Relaxed structures from a DFT study of an O vacancy holding one H in amorphous In-Hf oxide (In:Hf = 5:1)

They can include metastable forms and reference structures, such as a clean host or a free molecule. Learned potentials proposed many of the starting structures, and made any amorphous part.

A periodic cell (HHf10In50O94, charge +1), relaxed in r2SCAN:
155
Lattice="12.6214 0 0 0 12.6214 0 0 0 12.6214" pbc="T T T"
O 1.928 0.422 0.045
O 2.326 6.559 0.044
O 4.907 11.485 0.021
O 7.942 0.696 0.132
O 6.632 3.606 0.115
O 3.955 8.927 0.271
In 9.858 12.325 0.272
O 0.587 3.388 0.365
O 9.741 10.225 0.429
In 2.515 2.423 0.599
In 0.54 5.738 0.693
In 2.99 10.849 0.692
In 5.943 0.469 0.77
O 5.348 6.157 0.94
O 12.183 7.846 0.875
O 8.328 5.664 1.006
O 0.969 10.367 1.031
In 0.357 12.326 1.173
O 4.535 1.852 1.331
O 3.328 4.341 1.331
In 10.153 6.884 1.349
O 11.263 0.746 1.487
In 11.406 2.996 1.575
In 3.613 7.253 1.626
O 11.359 5.225 1.736
In 5.358 3.963 1.764
O 6.878 10.229 1.808
O 9.276 2.675 2.016
In 6.907 7.223 1.974
O 8.753 8.107 2.226
Hf 8.9 10.069 2.369
O 9.12 12.14 2.44
In 0.223 9.023 2.476
O 3.527 11.578 2.623
O 2.131 2.312 2.711
O 1.032 5.397 2.734
O 2.205 8.365 2.66
In 8.44 4.442 2.755
O 6.012 0.035 2.967
O 6.872 2.764 2.988
O 5.358 8.314 2.992
O 11.079 10.25 2.957
In 8.012 1.072 3.157
In 4.025 1.167 3.27
Hf 2.65 4.38 3.34
O 6.518 5.38 3.294
Hf 5.353 10.456 3.275
O 0.463 12.506 3.374
O 9.754 5.853 3.543
O 3.607 6.161 3.636
In 10.957 12.371 3.63
O 11.785 3.099 3.697
O 4.487 3.301 3.793
O 11.569 7.695 3.754
Hf 11.942 5.704 3.885
In 0.943 1.865 4.415
O 9.058 9.878 4.398
In 2.052 11.287 4.35
O 0.671 9.607 4.58
O 9.509 1.041 4.742
In 5.316 6.849 4.712
In 2.215 7.912 4.665
O 3.726 10.007 4.676
Hf 6.273 3.608 4.803
O 6.478 10.427 4.809
O 2.782 0.675 4.892
O 1.775 3.735 5.035
O 8.35 3.954 4.985
Hf 11.068 9.313 4.992
In 10.28 2.989 5.211
O 0.849 6.414 5.195
O 7.252 7.467 5.29
In 8.952 6.188 5.429
O 10.903 11.369 5.509
O 11.069 5.031 5.627
O 5.55 5.087 5.859
Hf 7.753 9.336 5.893
O 12.435 1.141 6.013
H 7.498 12.598 6.033
O 3.808 7.679 6.063
O 9.739 8.201 6.155
O 5.852 2.504 6.413
In 1.506 5.045 6.636
O 1.83 11.292 6.559
In 4.238 10.034 6.682
In 9.285 12.416 6.749
In 12.441 11.716 6.893
O 4.613 12.111 6.897
In 2.838 0.466 7.103
O 11.9 9.467 7.129
O 6.107 9.296 7.245
In 6.263 0.65 7.34
O 10.333 2.874 7.301
O 9.041 5.926 7.469
O 8.675 10.432 7.468
O 1.898 2.191 7.606
Hf 5.279 4.239 7.725
O 3.342 5.075 7.654
In 10.935 5.102 7.748
In 12.342 2.145 7.881
O 1.476 7.049 7.916
O 10.935 0.118 8.035
O 0.175 4.264 7.982
Hf 3.661 7.061 8.066
In 10.177 8.61 8.239
O 5.526 6.356 8.253
In 1.013 9.23 8.34
O 3.138 9.17 8.329
O 8.167 0.973 8.41
O 7.147 4.155 8.39
In 8.826 3.012 8.832
In 7.499 6.295 8.781
O 4.696 2.696 8.902
O 11.262 6.867 8.992
O 0.413 11.25 9.004
In 6.846 9.938 9.057
O 6.245 12.012 9.1
O 8.234 8.286 9.309
O 2.988 0.399 9.472
In 2.603 2.631 9.517
O 10.519 4.07 9.664
In 0.82 6.367 9.794
In 11.064 11.663 9.823
O 0.353 1.736 9.962
O 3.207 6.903 10.074
O 10.585 9.652 10.128
O 1.687 4.455 10.29
Hf 7.657 0.288 10.42
O 0.878 8.512 10.435
O 5.109 9.709 10.36
In 4.486 11.867 10.422
O 7.817 2.4 10.587
O 8.252 5.595 10.583
In 1.299 12.38 10.626
In 10.265 5.956 10.691
O 9.639 0.117 10.841
In 5.633 2.93 10.845
O 5.305 5.021 10.755
In 3.132 8.804 10.846
In 12.267 3.444 11.023
O 7.58 10.758 11.007
O 5.773 0.839 11.208
O 2.662 10.825 11.164
O 3.521 2.937 11.437
O 12.213 5.606 11.39
In 8.83 9.069 11.39
In 3.36 5.175 11.498
O 12.113 11.53 11.727
O 10.171 7.606 11.944
In 12.018 9.229 11.856
In 6.805 5.796 12.022
O 10.569 3.051 12.245
O 7.147 8.002 12.355
In 5.956 9.69 12.388
In 8.57 2.803 12.548

A periodic cell (HHf10In50O94, charge +1), relaxed in HSE06:
155
Lattice="12.6214 0 0 0 12.6214 0 0 0 12.6214" pbc="T T T"
O 1.887 0.459 0.028
O 4.917 11.483 0.013
O 7.938 0.693 0.141
O 6.645 3.609 0.13
O 2.333 6.511 0.057
O 3.956 8.919 0.264
In 9.838 12.307 0.282
O 0.573 3.397 0.366
O 9.69 10.227 0.428
In 2.512 2.437 0.604
In 0.538 5.722 0.693
In 3.011 10.838 0.698
In 5.94 0.463 0.772
O 12.184 7.874 0.854
O 8.323 5.68 1.02
O 5.364 6.173 0.959
O 1.029 10.424 1.137
In 0.361 12.341 1.182
O 4.537 1.842 1.327
In 10.146 6.891 1.328
O 3.35 4.323 1.364
O 11.255 0.735 1.45
In 11.393 2.999 1.573
In 3.616 7.236 1.62
O 11.354 5.249 1.732
In 5.368 3.955 1.772
O 6.871 10.219 1.806
O 9.27 2.69 2.011
In 6.906 7.226 1.992
O 8.753 8.101 2.218
Hf 8.886 10.064 2.368
In 0.23 9.022 2.467
O 9.122 12.137 2.454
O 3.546 11.579 2.616
O 2.127 2.302 2.706
O 1.021 5.363 2.734
O 2.194 8.312 2.661
In 8.44 4.449 2.758
O 6.022 0.042 2.955
O 6.883 2.752 3.002
O 5.369 8.311 3.014
O 11.08 10.242 2.958
In 8.019 1.07 3.163
In 4.021 1.165 3.255
Hf 2.653 4.366 3.344
O 6.52 5.358 3.291
Hf 5.361 10.464 3.285
O 0.438 12.524 3.386
O 9.75 5.853 3.554
O 3.613 6.144 3.635
In 10.95 12.351 3.632
O 11.764 3.073 3.692
O 4.493 3.277 3.799
O 11.593 7.693 3.76
Hf 11.934 5.701 3.883
In 2.052 11.285 4.341
In 0.93 1.856 4.407
O 9.07 9.856 4.395
O 0.695 9.599 4.565
O 9.514 1.036 4.743
In 5.308 6.846 4.717
In 2.195 7.873 4.655
O 3.754 10.058 4.688
Hf 6.275 3.606 4.803
O 6.514 10.45 4.798
O 2.782 0.668 4.865
O 1.778 3.704 5.037
O 8.352 3.953 4.98
Hf 11.071 9.315 4.985
In 10.267 2.989 5.215
O 0.855 6.377 5.199
O 7.246 7.463 5.293
In 8.944 6.193 5.428
O 10.913 11.367 5.511
O 11.059 5.02 5.622
O 5.559 5.088 5.857
Hf 7.753 9.338 5.888
H 7.507 0.004 6.031
O 3.79 7.684 6.041
O 12.482 1.138 6.052
O 9.743 8.205 6.159
O 5.862 2.513 6.432
O 1.818 11.325 6.543
In 1.518 5.011 6.63
In 4.231 10.068 6.687
In 9.291 12.408 6.76
In 12.439 11.715 6.904
O 4.598 12.141 6.931
In 2.822 0.489 7.061
O 11.907 9.462 7.137
O 6.093 9.324 7.238
In 6.276 0.646 7.331
O 10.338 2.864 7.3
O 8.658 10.447 7.443
O 9.037 5.931 7.461
O 1.921 2.196 7.637
O 3.349 5.092 7.622
Hf 5.288 4.249 7.729
In 10.922 5.092 7.737
In 12.36 2.161 7.887
O 1.479 7.05 7.924
O 10.925 0.079 8.044
O 0.163 4.272 7.96
Hf 3.652 7.069 8.046
In 10.178 8.597 8.229
O 5.523 6.356 8.259
In 1.008 9.221 8.344
O 3.125 9.181 8.3
O 8.169 0.977 8.416
O 7.157 4.164 8.397
In 8.821 3.008 8.827
In 7.499 6.301 8.777
O 4.689 2.749 8.941
O 11.251 6.854 8.982
In 6.837 9.951 9.046
O 0.418 11.243 9.01
O 6.247 12.027 9.102
O 8.225 8.301 9.28
O 2.984 0.407 9.515
In 2.613 2.615 9.543
O 10.503 4.074 9.655
In 0.811 6.354 9.775
In 11.071 11.647 9.836
O 0.331 1.75 9.96
O 3.224 6.93 10.066
O 10.571 9.641 10.108
O 1.696 4.463 10.268
Hf 7.661 0.293 10.422
O 0.876 8.493 10.419
O 5.103 9.735 10.352
In 4.492 11.884 10.428
O 7.824 2.402 10.593
O 8.248 5.653 10.589
In 1.302 12.362 10.635
In 10.266 5.951 10.677
O 5.315 5.029 10.799
In 3.146 8.821 10.832
O 9.643 0.09 10.856
In 5.632 2.942 10.869
In 12.252 3.44 11.031
O 7.577 10.748 10.986
O 5.778 0.85 11.214
O 2.669 10.821 11.184
O 12.212 5.6 11.377
In 8.816 9.062 11.375
O 3.515 2.962 11.453
In 3.357 5.189 11.455
O 12.137 11.45 11.722
In 11.994 9.181 11.801
O 10.172 7.609 11.926
In 6.813 5.807 12.04
O 10.556 3.084 12.252
O 7.145 8.016 12.343
In 5.952 9.688 12.378
In 8.568 2.787 12.553

A periodic cell (HHf10In50O94, net moment 1 μB), relaxed in r2SCAN:
155
Lattice="12.6214 0 0 0 12.6214 0 0 0 12.6214" pbc="T T T"
O 2.307 6.589 0.037
O 1.938 0.397 0.053
O 7.927 0.699 0.086
O 6.603 3.604 0.103
O 3.961 8.93 0.264
In 9.833 12.33 0.253
O 0.582 3.368 0.38
O 9.766 10.219 0.395
In 5.896 0.498 0.707
In 2.529 2.394 0.653
In 0.535 5.733 0.696
In 2.99 10.858 0.685
O 5.341 6.182 0.925
O 12.172 7.828 0.877
O 8.34 5.625 0.976
O 0.956 10.342 0.99
In 0.343 12.302 1.152
O 3.305 4.372 1.301
In 10.147 6.844 1.303
O 4.53 1.855 1.425
O 11.255 0.734 1.458
In 11.386 2.98 1.569
In 3.609 7.268 1.626
O 11.351 5.204 1.742
In 5.348 4.022 1.773
O 6.903 10.093 1.771
O 9.263 2.657 2.006
In 6.909 7.251 1.971
O 8.789 8.077 2.202
Hf 8.921 10.044 2.337
O 9.119 12.123 2.408
In 0.218 9.016 2.467
O 2.204 8.398 2.643
O 3.556 11.548 2.614
O 2.147 2.349 2.743
O 1.008 5.445 2.737
In 8.402 4.426 2.762
O 6.109 12.504 2.752
O 6.864 2.795 2.928
O 11.082 10.243 2.935
O 5.345 8.301 2.998
In 7.939 1.031 3.122
Hf 5.371 10.438 3.231
Hf 2.616 4.391 3.333
O 6.537 5.444 3.261
O 0.454 12.492 3.344
In 4.198 1.206 3.426
O 9.737 5.823 3.556
O 3.562 6.201 3.636
In 10.939 12.37 3.605
O 11.752 3.023 3.69
O 4.473 3.49 3.763
O 11.549 7.696 3.752
Hf 11.918 5.72 3.888
In 2.068 11.283 4.317
In 0.939 1.853 4.399
O 9.059 9.859 4.367
In 2.235 7.905 4.642
O 0.668 9.607 4.565
O 9.416 1 4.749
H 5.652 1.366 4.655
In 5.323 6.76 4.703
O 3.734 9.996 4.658
Hf 6.222 3.424 4.839
O 6.493 10.479 4.784
O 2.75 0.668 4.888
O 1.74 3.751 5.03
O 8.302 3.91 4.982
Hf 11.063 9.312 4.982
In 10.24 2.965 5.195
O 0.828 6.439 5.199
O 7.232 7.47 5.297
In 8.898 6.16 5.42
O 10.916 11.368 5.483
O 11.066 4.999 5.616
O 5.588 5.005 5.857
Hf 7.74 9.349 5.866
O 12.425 1.132 5.997
O 3.817 7.666 6.056
O 9.723 8.208 6.152
O 1.843 11.275 6.545
O 5.887 2.561 6.634
In 1.495 5.064 6.63
In 4.223 10.017 6.659
In 9.296 12.438 6.737
In 12.455 11.71 6.869
O 4.617 12.094 6.889
In 2.84 0.458 7.091
O 11.896 9.466 7.115
O 6.103 9.311 7.221
In 6.306 0.593 7.255
O 10.321 2.864 7.288
O 8.64 10.475 7.426
O 9.036 5.909 7.455
O 1.889 2.171 7.613
O 3.338 5.102 7.625
In 10.936 5.088 7.731
Hf 5.283 4.263 7.763
In 12.338 2.135 7.869
O 1.46 7.055 7.917
O 10.961 0.121 8.024
O 0.178 4.255 7.979
Hf 3.658 7.07 8.059
O 5.53 6.404 8.247
In 10.193 8.591 8.222
In 1.008 9.224 8.336
O 3.132 9.17 8.317
O 8.17 0.975 8.383
O 7.138 4.202 8.481
In 8.81 3.027 8.816
In 7.505 6.323 8.778
O 4.621 2.782 8.963
O 11.264 6.853 8.974
In 6.837 9.947 9.034
O 0.421 11.241 8.987
O 6.242 12.016 9.089
O 8.242 8.309 9.273
O 2.986 0.386 9.462
In 2.575 2.62 9.541
O 10.517 4.064 9.65
In 0.837 6.364 9.803
In 11.069 11.658 9.804
O 0.355 1.731 9.966
O 3.179 6.888 10.07
O 10.587 9.649 10.101
O 1.678 4.446 10.31
O 5.105 9.685 10.336
Hf 7.646 0.293 10.411
O 0.865 8.509 10.436
In 4.48 11.846 10.396
O 7.816 2.398 10.573
O 8.259 5.637 10.583
In 1.301 12.367 10.618
In 10.273 5.947 10.674
O 9.63 0.101 10.814
In 5.616 2.953 10.844
O 5.281 5.046 10.773
In 3.12 8.783 10.858
In 12.267 3.435 11.033
O 7.574 10.753 10.994
O 5.749 0.854 11.177
O 2.656 10.806 11.151
O 12.21 5.599 11.392
In 8.834 9.066 11.363
O 3.503 2.915 11.478
In 3.344 5.155 11.545
O 12.118 11.535 11.701
O 10.187 7.611 11.913
In 12.013 9.228 11.862
In 6.803 5.802 12.016
O 10.555 3.052 12.232
O 7.16 7.991 12.319
In 5.96 9.678 12.363
In 8.552 2.815 12.549
O 4.903 11.475 12.591

A periodic cell (HHf10In50O94, net moment 1 μB), relaxed in HSE06:
155
Lattice="12.6214 0 0 0 12.6214 0 0 0 12.6214" pbc="T T T"
O 7.982 0.618 0.045
O 2.304 6.519 0.045
O 4.877 11.525 0.024
O 1.843 0.442 0.052
O 6.684 3.63 0.134
In 9.954 12.368 0.098
O 3.944 8.92 0.224
O 0.56 3.395 0.358
O 9.624 10.333 0.404
In 2.51 2.424 0.545
In 2.936 10.8 0.634
In 0.516 5.698 0.689
In 6.027 0.449 0.822
O 5.357 6.216 0.9
O 12.165 7.819 0.888
O 0.879 10.335 0.947
O 8.298 5.83 0.987
In 0.331 12.312 1.227
O 4.595 1.862 1.285
O 3.314 4.325 1.291
In 10.152 6.948 1.323
O 11.169 0.65 1.54
In 11.372 2.977 1.549
In 3.591 7.24 1.597
In 5.333 3.993 1.701
O 11.316 5.23 1.734
O 6.803 10.137 1.729
In 6.899 7.419 1.818
O 9.292 2.932 1.893
O 8.765 8.172 2.218
Hf 8.854 10.156 2.325
In 0.21 9.031 2.459
O 2.115 2.288 2.634
O 3.358 11.418 2.561
In 8.477 4.564 2.705
O 0.99 5.352 2.734
O 2.184 8.324 2.67
O 8.884 12.166 2.715
O 11.045 10.254 2.909
O 5.738 12.472 2.918
O 5.324 8.249 2.984
In 4.007 1.194 3.191
O 6.499 5.132 3.162
Hf 5.228 10.387 3.24
O 6.959 2.28 3.314
Hf 2.635 4.346 3.296
O 0.39 12.481 3.383
O 9.75 5.968 3.554
O 3.609 6.109 3.572
In 10.831 12.399 3.617
O 11.71 2.887 3.695
O 4.485 3.287 3.699
O 11.638 7.714 3.8
Hf 11.913 5.739 3.883
In 7.541 0.444 3.994
In 0.884 1.806 4.312
In 2.038 11.237 4.302
O 9.067 9.872 4.375
O 0.695 9.589 4.552
O 6.566 10.514 4.622
O 2.763 0.639 4.742
Hf 6.306 3.565 4.681
In 5.259 6.856 4.707
In 2.114 7.822 4.66
O 3.804 10.078 4.731
O 9.572 1 4.997
O 1.794 3.626 4.981
O 8.348 4.096 4.963
Hf 11.018 9.361 4.959
In 10.167 3.021 5.18
O 0.859 6.277 5.227
O 7.196 7.512 5.256
In 8.894 6.255 5.42
O 10.996 11.361 5.476
O 11.046 4.994 5.583
H 7.204 0.209 5.779
O 5.579 5.113 5.796
Hf 7.698 9.423 5.835
O 3.71 7.616 6.003
O 0.263 1.017 6.191
O 9.675 8.299 6.168
O 5.809 2.618 6.381
O 1.918 11.269 6.527
In 1.58 4.869 6.628
In 4.101 10.271 6.764
In 9.286 12.54 6.83
In 2.658 0.623 6.871
In 12.49 11.63 6.895
O 4.495 12.336 6.962
O 11.905 9.427 7.133
O 5.995 9.447 7.153
O 10.359 2.868 7.284
O 8.49 10.661 7.332
O 9.104 6.047 7.459
In 5.961 0.98 7.643
O 2.043 2.393 7.623
Hf 5.331 4.303 7.64
O 3.385 5.07 7.647
In 10.931 5.072 7.709
In 12.385 2.147 7.887
O 1.49 7.032 7.934
O 11 0.12 8.01
O 0.162 4.262 7.959
Hf 3.647 7.088 8.01
O 5.541 6.412 8.193
In 10.207 8.504 8.213
O 8.061 1.038 8.303
O 7.207 4.232 8.326
O 3.113 9.176 8.315
In 0.983 9.157 8.371
In 7.508 6.358 8.739
In 8.824 3.029 8.815
O 4.889 2.623 8.863
O 11.306 6.826 8.974
In 6.795 10.024 8.962
O 0.44 11.204 8.997
O 6.169 12.086 9.135
O 8.209 8.377 9.187
In 2.678 2.622 9.543
O 2.961 0.475 9.597
O 10.482 4.092 9.661
In 0.826 6.315 9.779
In 11.075 11.609 9.751
O 0.37 1.757 9.922
O 3.266 6.927 10.05
O 10.584 9.621 10.06
O 1.729 4.461 10.282
O 5.082 9.784 10.314
Hf 7.633 0.285 10.416
O 0.881 8.461 10.442
O 8.259 5.724 10.55
In 4.449 11.939 10.487
O 7.836 2.411 10.567
In 1.259 12.401 10.63
O 9.619 0.086 10.68
In 10.278 5.996 10.664
O 5.335 5.017 10.753
In 3.153 8.831 10.779
In 5.677 2.947 10.875
O 7.56 10.767 10.919
In 12.227 3.398 11.017
O 2.619 10.825 11.15
O 5.795 0.875 11.261
In 8.825 9.112 11.32
O 3.569 2.973 11.424
O 12.189 5.552 11.38
In 3.379 5.218 11.453
O 12.031 11.561 11.697
In 12.056 9.211 11.848
O 10.185 7.671 11.906
In 6.826 5.813 12.003
O 10.618 2.706 12.179
O 7.129 8.06 12.26
In 5.931 9.743 12.315
In 8.589 2.719 12.558

A periodic cell (HHf10In50O94, charge -1), relaxed in r2SCAN:
155
Lattice="12.6214 0 0 0 12.6214 0 0 0 12.6214" pbc="T T T"
O 1.926 0.418 0.033
O 2.344 6.557 0.034
O 7.907 0.733 0.126
O 6.606 3.659 0.096
O 3.959 8.935 0.248
In 9.774 12.36 0.328
O 0.589 3.393 0.364
O 9.729 10.255 0.462
In 2.514 2.429 0.601
In 5.926 0.491 0.742
In 0.559 5.747 0.692
In 2.991 10.861 0.65
O 5.341 6.178 0.925
O 12.211 7.851 0.851
O 8.357 5.667 0.996
O 0.965 10.344 0.99
In 0.339 12.304 1.135
O 4.508 1.852 1.313
O 3.335 4.346 1.362
In 10.164 6.894 1.377
O 11.251 0.724 1.489
In 11.404 3.004 1.581
In 3.634 7.259 1.617
O 11.384 5.243 1.726
In 5.365 4.001 1.768
O 6.869 10.185 1.805
O 9.312 2.704 2.028
In 6.907 7.25 1.973
O 8.761 8.117 2.248
Hf 8.89 10.087 2.388
In 0.232 9.018 2.465
O 9.027 12.165 2.473
O 2.208 8.341 2.641
O 3.467 11.535 2.604
O 2.125 2.304 2.707
O 1.055 5.379 2.731
O 6.874 2.859 2.816
In 8.421 4.452 2.76
O 11.079 10.252 2.94
O 5.918 12.582 2.879
O 5.331 8.302 2.989
In 4.014 1.13 3.238
In 7.911 1.068 3.331
O 6.534 5.453 3.267
Hf 5.337 10.44 3.262
O 0.473 12.499 3.347
Hf 2.668 4.362 3.352
O 9.771 5.838 3.544
In 10.958 12.367 3.61
O 11.826 3.172 3.693
O 3.61 6.141 3.654
O 11.585 7.685 3.707
O 4.498 3.242 3.814
Hf 11.957 5.682 3.874
In 0.943 1.86 4.408
O 9.076 9.882 4.416
In 2.042 11.284 4.352
In 2.26 7.901 4.646
O 0.691 9.584 4.566
O 9.672 1.065 4.67
In 5.361 6.743 4.708
O 3.718 9.999 4.673
Hf 6.301 3.391 4.815
O 6.487 10.408 4.791
O 2.79 0.669 4.879
H 6.974 1.41 4.864
O 1.779 3.724 5.044
O 8.353 3.927 4.969
Hf 11.088 9.293 4.99
In 10.306 2.984 5.213
O 0.859 6.424 5.176
O 7.264 7.451 5.305
In 8.952 6.151 5.431
O 10.953 11.333 5.488
O 11.079 5.038 5.631
O 5.635 4.966 5.819
Hf 7.77 9.307 5.891
O 12.437 1.157 6.006
O 3.855 7.662 6.036
O 9.78 8.14 6.111
O 5.764 2.459 6.543
In 1.503 5.057 6.623
O 1.842 11.325 6.557
In 4.275 10.034 6.666
In 9.232 12.36 6.699
In 12.446 11.731 6.891
O 4.678 12.098 6.873
In 2.924 0.49 7.087
In 6.529 0.461 7.092
O 11.913 9.444 7.117
O 6.137 9.305 7.241
O 10.35 2.909 7.317
O 9.031 5.91 7.481
O 8.747 10.237 7.543
O 1.902 2.171 7.607
O 3.359 5.09 7.58
Hf 5.289 4.19 7.701
In 10.935 5.101 7.752
In 12.345 2.15 7.873
O 1.48 7.05 7.896
O 10.913 0.091 8.017
O 0.187 4.274 7.979
Hf 3.684 7.049 8.03
O 5.543 6.367 8.197
In 10.162 8.611 8.233
In 1.026 9.233 8.312
O 3.15 9.166 8.292
O 7.136 4.149 8.432
O 8.193 1.046 8.567
In 7.488 6.274 8.806
In 8.835 3.034 8.885
O 4.606 2.817 8.985
O 11.263 6.874 8.99
O 0.41 11.242 8.99
In 6.898 9.924 9.063
O 6.301 11.985 9.08
O 8.23 8.236 9.387
O 3.005 0.4 9.454
In 2.573 2.636 9.534
O 10.543 4.09 9.681
In 0.822 6.376 9.776
In 11.047 11.668 9.823
O 0.363 1.751 9.961
O 3.212 6.903 10.043
O 10.606 9.646 10.153
O 1.681 4.473 10.282
O 5.125 9.69 10.335
Hf 7.655 0.334 10.42
O 0.903 8.514 10.413
In 4.529 11.872 10.364
O 8.274 5.564 10.594
In 1.315 12.371 10.595
O 7.822 2.459 10.661
In 10.271 5.981 10.702
In 5.644 2.978 10.841
O 5.323 5.084 10.753
In 3.162 8.806 10.812
O 9.638 0.095 10.888
In 12.257 3.456 11.031
O 7.579 10.743 11.042
O 2.685 10.825 11.124
O 5.749 0.874 11.174
O 12.223 5.625 11.389
In 8.85 9.081 11.42
O 3.509 2.977 11.46
In 3.374 5.193 11.469
O 12.163 11.529 11.69
In 12.068 9.248 11.845
In 6.826 5.815 12.03
O 10.172 7.61 11.974
O 10.571 3.039 12.247
O 7.155 8.004 12.38
In 5.969 9.702 12.369
In 8.555 2.844 12.609
O 4.91 11.494 12.602

A periodic cell (HHf10In50O94, charge -1), relaxed in HSE06:
155
Lattice="12.6214 0 0 0 12.6214 0 0 0 12.6214" pbc="T T T"
O 1.883 0.454 0.016
O 2.357 6.511 0.043
O 7.897 0.731 0.133
O 6.62 3.663 0.113
O 3.958 8.926 0.241
In 9.749 12.347 0.341
O 0.584 3.406 0.361
O 9.679 10.259 0.465
In 2.514 2.441 0.606
In 0.559 5.745 0.684
In 3.005 10.845 0.66
In 5.922 0.481 0.75
O 12.222 7.883 0.822
O 5.357 6.188 0.943
O 8.344 5.689 1.016
O 1.01 10.395 1.076
In 0.338 12.318 1.142
O 4.505 1.834 1.312
O 3.363 4.323 1.391
In 10.152 6.901 1.367
O 11.239 0.71 1.464
In 11.398 3.019 1.572
In 3.638 7.242 1.611
O 11.385 5.274 1.714
In 5.381 3.992 1.779
O 6.855 10.181 1.809
O 9.32 2.744 2.001
In 6.905 7.248 1.986
O 8.756 8.116 2.247
Hf 8.872 10.086 2.389
In 0.238 9.017 2.455
O 9.014 12.165 2.486
O 2.201 8.298 2.636
O 3.479 11.524 2.605
O 2.122 2.296 2.706
O 1.049 5.351 2.723
O 6.892 2.845 2.828
In 8.422 4.457 2.763
O 11.072 10.25 2.94
O 5.915 12.586 2.883
O 5.336 8.294 3.003
In 4.012 1.13 3.233
O 6.531 5.432 3.27
Hf 5.333 10.436 3.271
In 7.895 1.048 3.363
Hf 2.672 4.349 3.353
O 0.449 12.52 3.36
O 9.772 5.838 3.546
O 3.616 6.126 3.648
In 10.945 12.36 3.606
O 11.815 3.165 3.685
O 11.603 7.686 3.7
O 4.507 3.219 3.821
Hf 11.957 5.68 3.867
In 2.033 11.285 4.347
In 0.932 1.855 4.402
O 9.075 9.871 4.416
O 0.706 9.581 4.546
O 9.681 1.078 4.649
In 2.256 7.88 4.633
In 5.356 6.729 4.707
O 3.721 10.029 4.69
Hf 6.309 3.391 4.817
O 6.492 10.408 4.791
O 2.786 0.663 4.86
H 6.968 1.403 4.886
O 1.779 3.704 5.045
O 8.361 3.929 4.963
Hf 11.09 9.299 4.978
In 10.3 2.986 5.215
O 0.872 6.402 5.169
O 7.262 7.44 5.302
In 8.956 6.157 5.425
O 10.952 11.335 5.483
O 11.072 5.036 5.624
O 5.639 4.962 5.82
Hf 7.767 9.297 5.885
O 12.469 1.168 6.044
O 3.848 7.653 6.014
O 9.789 8.14 6.102
O 1.81 11.36 6.542
O 5.793 2.465 6.559
In 1.524 5.046 6.611
In 4.287 10.061 6.666
In 9.214 12.326 6.715
In 12.425 11.74 6.901
O 4.665 12.121 6.904
In 2.903 0.496 7.059
In 6.531 0.464 7.11
O 11.919 9.444 7.121
O 6.13 9.316 7.245
O 10.366 2.907 7.318
O 9.03 5.924 7.469
O 8.743 10.214 7.53
O 1.934 2.177 7.63
O 3.371 5.103 7.56
Hf 5.305 4.199 7.707
In 10.923 5.1 7.739
In 12.381 2.192 7.87
O 1.491 7.055 7.896
O 10.874 0.026 8.023
O 0.184 4.304 7.953
Hf 3.685 7.06 8.012
O 5.546 6.363 8.207
In 10.159 8.609 8.218
In 1.025 9.234 8.306
O 3.142 9.179 8.254
O 7.156 4.16 8.434
O 8.183 1.059 8.59
In 7.496 6.277 8.803
In 8.835 3.029 8.887
O 4.616 2.854 9.015
O 11.252 6.871 8.978
O 0.411 11.243 8.996
In 6.892 9.926 9.063
O 6.304 11.986 9.094
O 8.222 8.244 9.375
O 3.001 0.403 9.489
In 2.593 2.623 9.552
O 10.532 4.1 9.669
In 0.817 6.365 9.748
In 11.048 11.651 9.838
O 0.347 1.772 9.946
O 3.23 6.931 10.032
O 10.596 9.633 10.144
O 1.695 4.482 10.253
O 5.115 9.71 10.332
Hf 7.657 0.339 10.431
O 0.906 8.501 10.391
In 4.533 11.883 10.375
O 8.274 5.612 10.603
In 1.317 12.354 10.603
O 7.825 2.465 10.672
In 10.276 5.984 10.687
O 5.332 5.086 10.789
In 3.172 8.82 10.804
O 9.638 0.068 10.906
In 5.644 2.985 10.869
In 12.25 3.456 11.033
O 7.573 10.723 11.033
O 2.688 10.821 11.144
O 5.75 0.88 11.183
In 3.372 5.203 11.424
O 12.23 5.623 11.369
In 8.838 9.069 11.415
O 3.503 2.996 11.472
O 12.184 11.462 11.686
In 12.055 9.211 11.792
In 6.832 5.82 12.046
O 10.171 7.606 11.967
O 10.571 3.058 12.241
O 7.149 8.013 12.376
In 5.966 9.699 12.362
In 8.559 2.832 12.611
O 4.915 11.489 12.601
